First-principles data

Calculations on the Cl_P defect in zinc-blende aluminium phosphide (q = +2, defect density 1×10²⁰ cm⁻³, without phonon-carrier scattering) with HSE06 (partly with r2SCAN force constants) + T-matrix and Boltzmann transport (remark: the same calculation in r2SCAN missed its lab check on dopants that give free carriers; the defect's scattering is probably a little low) yield a mean phonon-defect scattering rate from the force-constant change alone (1 THz) of 0.47 ns⁻¹, a mean phonon-defect scattering rate from the force-constant change alone (1.5 THz) of 3.5 ns⁻¹, a mean phonon-defect scattering rate from the force-constant change alone (2 THz) of 26 ns⁻¹, a mean phonon-defect scattering rate from the force-constant change alone (3 THz) of 62 ns⁻¹, a mean phonon-defect scattering rate from the force-constant change alone (4 THz) of 27 ns⁻¹ and a mean phonon-defect scattering rate from the force-constant change alone (6 THz) of 41 ns⁻¹.
With r2SCAN, we obtain for an O atom (neighbours Ga at 1.88 Å (which has 4 O), Ga at 1.91 Å (4 O), In at 2.29 Å (5 O); 2.28 Å from the defect) at an O vacancy (charge +2; the missing O was bonded to 2 In and 1 Ga; nearest metals In at 1.9 Å, In at 2.5 Å, Ga at 2.7 Å, Ga at 3.4 Å and In at 3.8 Å) in a-InGaZnO4 at a low density of 4.75 g/cm³ (remark: such values missed their lab check; a learned potential made the glass) a quadrupole coupling C_Q of ¹⁷O of 6.73 MHz and a field-gradient asymmetry η of 0.55.
With transition-state theory on CCSD(T)//PBE0-D3(BJ), we obtain for the gas-phase reaction GeH3(CF3) → GeH2 + CHF3 (remark: not checked against measurements) a log10 of the high-pressure rate constant in s⁻¹ (200 °C) of -14.1, a log10 of the high-pressure rate constant in s⁻¹ (300 °C) of -9.2 and a log10 of the high-pressure rate constant in s⁻¹ (400 °C) of -5.8.
With r2SCAN+rVV10, we obtain for H2 adsorbed on amorphous Si3N4 at coverages of 4.3 NH2/nm² and 4.3 NH/nm² after conversion of one N-H* site to N-MoO2Br* by MoO2Br2 with release of HBr (surface cell area 1.16 nm²) (remark: one patch of a glass that a learned potential made; the precursor's own reaction is doubtful; the slab has a lower form) a change in the cell's dipole moment on adsorption (positive if its positive end points outward) of 0.00 e Å, a zero-point correction to the adsorption energy of 0.06 eV and a harmonic entropy of adsorption (250 °C, 1 bar) of -73 J/(mol K).
With r2SCAN+rVV10 on rescaled r2SCAN geometries, we obtain for the C_i defect in copper dialuminide (I4/mcm, #140) (energetically preferred site, surrounded by 4 Al, C chemical potential set by diamond) (remark: not checked against measurements) a solution energy (without zero-point energy) of 1.15 eV.
With r2SCAN, we obtain for the Frank partial bounding an extrinsic stacking fault in gallium(III) phosphide (F-43m, #216) (Burgers vector b = 1/3⟨111⟩, dislocation line ∥ ⟨110⟩, stacking fault plane (111), most stable core found, periodic dipole array, core–core distance 19 Å) (remark: not checked against measurements; the cell has little or no gap, so it may not be converged) a smallest bond angle (at the P core) of 76 degrees and a largest bond angle (at the P core) of 162 degrees.
Calculations on the Σ17(334)[1-10] STGB in fcc Au with LAK + Landauer transport (remark: the same calculation in r2SCAN missed its lab check; a lower structure may exist; may depend on the cell's size; the boundary changed form in its last relaxation) yield a specific resistance of 0.172 fΩ m², a mean electron reflection probability of 12.7 % and a Landauer conductance per area of 0.7421 ×10¹⁵ S/m².
With r2SCAN, we obtain for t-phase ZrO2 (P42/nmc) with 12.5% Ga (cation-site basis) and 3.12% compensating O vacancies (O-site basis) (fully relaxed, single Zr28Ga4O62 SQS) (remark: not checked against measurements; the tetragonal cell is distorted, and is tetragonal only on average) a calculated band gap (counting any defect levels) of 4.24 eV.
Calculations on ScRh3 (Pm-3m) (r2SCAN structure) with HSE06 yield a ballistic conductance per area (across the (001) plane) of 0.964 ×10¹⁵ S/m², a ballistic conductance per area (across the (110) plane) of 0.948 ×10¹⁵ S/m² and a ballistic conductance per area (across the (111) plane) of 0.958 ×10¹⁵ S/m².
Calculations on MoF6 adsorbate on the clean (110) surface of tungsten (intact molecule, surface coverage 0.88 nm^-2) with r2SCAN+rVV10 (remark: partly dissociated, with a bond stretched by over 18%; at best metastable, as a reacted form is lower in r2SCAN+rVV10) yield a deformation energy of the surface of 0.33 eV, a deformation energy of the adsorbate of 4.80 eV, an interaction energy of the deformed adsorbate and surface of -8.44 eV and a nonlocal dispersion term of the adsorption energy of -0.51 eV.
With HSE06, we obtain for a nearest-neighbor F_O–Va_O pair in monoclinic hafnium dioxide (O sites: CN = 3 to Hf, d_avg = 2.08 Å, and CN = 3 to Hf, d_avg = 2.08 Å, M = 1 μB (q = +2), 0 μB (q = +1), metastable at q = +1) (remark: the pair isn't bound at some charges; such energies were too low in their lab check) a vertical emission energy if radiative (electron capture at charge +2) of 0.76 eV and a vertical photoionization energy (electron release from charge +1) of 2.89 eV.
With TASK, we obtain for interstitial O near the interface of amorphous HfO2 on amorphous SiO2 (2.2 Å into the amorphous SiO2 from interface 2, bonded to 1 O + 1 Si at charge 0, bonded to 1 Hf + 1 Si at charge -2) (remark: one site in one model; shallow levels aren't counted; includes a wider rearrangement of the stack; the defect moves or rebonds away from this site) a stable charge with the Fermi level at the VBM of amorphous HfO2 of 0.00 e and a stable charge with the Fermi level at the CBM of amorphous HfO2 of -2 e.
Calculations on Y-doped polar orthorhombic ZrO2 (Pca2₁) with Y on 18.8% of cation sites and charge-compensating vacancies on 4.69% of O sites (fully relaxed, single Zr26Y6O61 SQS) with r2SCAN (remark: the polar phase is strongly distorted; a more distorted form of the stress-free polar phase is lower) yield a mean static permittivity (at fixed strain) of 28.7, a mean optical permittivity of 4.77, a static permittivity along the long axis a (at fixed strain) of 23.2, a static permittivity along b (at fixed strain) of 27.2 and a static permittivity along the polar axis c (at fixed strain) of 35.7.
Calculations on the Shockley partial of 90° character in zinc(II) selenide (F-43m, #216) (Burgers vector 1/6⟨112⟩, line along ⟨110⟩, glide plane (111), core structure: glide set, unreconstructed, dipole array with cores 19 Å apart) with dielectric-dependent r2SCAN hybrid on r2SCAN geometries (remark: not checked against measurements) yield a line energy (core, elastic and stacking fault parts, mean of the Se and Zn cores) of 0.531 eV/Å.
With RPBE//rev-vdW-DF2, we obtain for a SiI3N(CH3)2 surface species on tetragonal MoSi2(110) with Mo and Si in the outermost layer (remark: the same calculation in rev-vdW-DF2 missed its lab check on binding energies) a harmonic free energy of adsorption at 10 Pa (200 °C) of 0.38 eV, a harmonic free energy of adsorption at 10 Pa (300 °C) of 0.67 eV and a harmonic free energy of adsorption at 10 Pa (400 °C) of 0.95 eV.
With r2SCAN+rVV10//rev-vdW-DF2, we obtain for C2H4 adsorbed on δ-Ni2Si(100) (b < a < c setting) with Ni termination (remark: the same calculation in rev-vdW-DF2 missed its lab check on binding energies) a harmonic free energy of adsorption at 10 Pa (200 °C) of -0.35 eV, a harmonic free energy of adsorption at 10 Pa (300 °C) of -0.12 eV and a harmonic free energy of adsorption at 10 Pa (400 °C) of 0.11 eV.
With LDA, we obtain for single-layer NbOCl2 with the NbOI2-type structure (at +2% strain along the metal-oxygen chain axis with the other axis held, in a form with the cell's two metals shifted opposite ways, on the polar form's lattice) (remark: not checked against measurements) an energy relative to the polar form of 11.95 meV per 8-atom cell.
Calculations on BaTiO3 perovskite ((001)-oriented film under -2% biaxial strain, space group P4mm) with LDA (remark: not checked against measurements) yield a strain energy relative to the stress-free cell of 33.8 meV per formula unit and a mean in-plane stress (positive if tensile) of -5.4 GPa.
With RPBE, we obtain for a single Cu adatom on a pseudomorphic Ru monolayer on Cu(111) (remark: not checked against measurements; the adatom is metastable, as it's lower once it enters or rearranges the surface; the adatom is partly embedded, or the surface buckles under it; the program warned about an electronic state; the added element's arrangement is assumed) a hopping diffusion barrier in the easiest direction of 0.133 eV.
With rev-vdW-DF2//r2SCAN+rVV10, we obtain for the reaction OH* + EtOH → OEt* + H2O (EtOH = ethanol) on amorphous Al2O3 with 7.2 OH per 100 Å² of surface (surface cell area 1.11 nm²) (remark: r2SCAN+rVV10 missed its lab check on barriers; one patch of a glass that a learned potential made; the slab has a lower form) an activation barrier (from the adsorbed state) of 0.92 eV and a transition-state energy (relative to the separated reactants) of -0.12 eV.
Calculations on a Si atom (in Cl2HSi; bonded to H and 2 Cl, and to Si of the surface) of reacted SiHCl3 (split into Cl2HSi (on Si) and Cl (on Si)) on clean Si(100)-p(2×2) with buckled dimers (coverage = 0.85/nm2) with PBEsol ΔSCF on r2SCAN+rVV10 geometries (remark: not checked against measurements; other products may be lower) yield a core-level Si 2p3/2 binding-energy shift (relative to Si bonded to H and 3 Cl in gaseous SiHCl3) of -2.77 eV.
With PBE0-D3(BJ)//ωB97X-D3(BJ), we obtain for the gas-phase dissociative ionization e⁻ + InCl3(thf) → InCl2(thf) + Cl⁺ + 2 e⁻ (thf: tetrahydrofuran) (remark: not checked against measurements) a thermochemical threshold energy at 0 K of 16.88 eV.
With r2SCAN+rVV10 on r2SCAN geometries, we obtain for an extra Cu atom in amorphous InGaZnO4 (charge +1, mean over cells) (remark: not checked against measurements; a learned potential made the glass; a lower path may be missing) a barrier to migrate 10 Å from its lowest site of 1.85 eV.
With a collision-limit estimate on ωB97M-V//PBE0-D3(BJ), we obtain for the gas-phase reaction TaCl5 → TaCl4 + Cl (remark: not checked against measurements) a log10 of an upper bound on the high-pressure rate constant in s⁻¹ (200 °C) of -20.1, a log10 of an upper bound on the high-pressure rate constant in s⁻¹ (300 °C) of -13.5 and a log10 of an upper bound on the high-pressure rate constant in s⁻¹ (400 °C) of -9.0.
With PBE0-D3(BJ)/SMD//B3LYP-D4, we obtain for the aqueous reaction CH3COOH + In(OH)2(OIn(OH)2(H2O))(H2O) → In(OH)2(OC(O)(CH3))(H2O) + In(OH)3(H2O) (1 molar in pure water, molecules treated as undissociated, explicit solvent omitted) (remark: checked against only a few measurements) a Gibbs energy of reaction at 25 °C of 9.1 kJ/mol.
Calculations on YPd2In (Fm-3m, #225) (cell and coordinates from the r²SCAN meta-GGA) with PBEsol (remark: the lattice has imaginary phonons at 295 K in one or more functionals) yield a mean Fermi velocity of 7.08 ×10⁵ m/s.
With r2SCAN+rVV10, we obtain for a 6-atom Cu cluster on TiN(111), with a full layer of O in the places of the next N, and H on one O in three (lowest flat-lying form) (remark: an idealized termination; the flat form isn't level) a shortest Cu-Cu distance within the cluster of 2.34 Å, a shortest distance to a surface O atom of 1.92 Å, a net Bader charge on the cluster of 0.51 e, a net Hirshfeld spin moment on the cluster of 0.0 μB and an adhesion energy against the free cluster frozen in this shape (positive if bound) of 3.58 eV.
With harmonic transition-state theory on optB88-vdW//rev-vdW-DF2, we obtain for TiF4(ads) + AlH2(ads) → AlH2F(ads) + TiF3(ads) on Al-terminated γ-TiAl(110) (remark: the same calculation in rev-vdW-DF2 missed its lab check on barriers; a bond is so stretched that an adsorbate may be little more than its pieces) a log10 of the backward rate constant in s⁻¹ (300 °C, per site at unit coverages) of 10.6.
Calculations on substitutional Ni at a site 2.2 Å below the Ta(110) surface with RPBE on rescaled rev-vdW-DF2 geometries (remark: the same calculation in rev-vdW-DF2 missed its lab check on pure metals) yield a substitution energy (Ni taken from ferromagnetic solid Ni, Ta returned to solid Ta) of 0.31 eV and a segregation energy (from the like site 4.6 Å deep, negative if this site is favored) of 0.32 eV.
With ωB97M-V/SMD//B3LYP-D4, we obtain for the aqueous cleavage of the Si-Si bond of SiH3-SiH3 (a cluster model of silicon) by HF with H3O⁺ (3 additional explicit water molecules, 1 M preassociated etchant, direct pathway without adduct formation) (remark: this method missed its lab check) a Gibbs energy of the reactant complex relative to the separated reactants (25 °C) of 30.4 kJ/mol, a Gibbs energy of the transition state relative to the separated reactants (Si-F forms, Si-Si breaks and 3 H transfers, 25 °C) of 134.5 kJ/mol and a Gibbs energy of the product complex relative to the separated reactants (25 °C) of -59.1 kJ/mol.
Calculations on a nearest-neighbor Bi_Ge–Va_Ge pair in germanium (total magnetization (μB): 1 for q = 0, 2 for q = -1) with HSE06 (remark: the spin is unsure; depends on the cell's size; such values missed their lab check) yield an emission width at 0 K (electron capture at charge 0) of 0.04 eV and an emission width at 0 K (hole capture at charge -1) of 0.03 eV.
Calculations on a nearest-neighbor B_Ge–Va_Si pair in zinc-blende SiGe (an ordered alloy, charge -1, spin 1, about C3v symmetry, nucleus: Ge with 3 Si at 2.42 Å, with the most spin, mean of 3 alike) with HSE06 (remark: the ground state is unsure) yield a net spin on the atom (in its Voronoi cell) of 0.326 electrons, a net s spin on the atom (in its PAW sphere) of 0.062 electrons, a net p spin on the atom (in its PAW sphere) of 0.134 electrons and a net d spin on the atom (in its PAW sphere) of 0.001 electrons.